Simulation summary

Cs2Sr2PAs [P4mm], -2.25% biaxial strain in the (001) plane, other dimensions held by DFT-HSE06 -> theoretical band gap 1.95 eV
Mg2SnCdSe4 [#12] by DFT-r2SCAN -> bulk modulus 63 GPa
TaNi2Al5 [#139], at 6 GPa by rev-vdW-DF2 -> density of states within about 0.2 eV of the Fermi level 0.276 states/eV per atom
Pb2CdSnTe4 [#10] by HSEsol -> theoretical band gap 0.00 eV